Calculated properties

compound & space group & functional & result \\
\hline
Mg5PdAu4 & No. 123 & r2SCAN meta-GGA & shortest Mg–Pd bond length 2.75 Å; shortest Mg–Au bond length 2.82 Å \\
Sc2IrIn8 & P4/mmm & r2SCAN meta-GGA & shortest Ir–In bond length 2.73 Å; nearest-neighbour spacing d(In–In) 3.02 Å; shortest Sc–In bond length 3.14 Å \\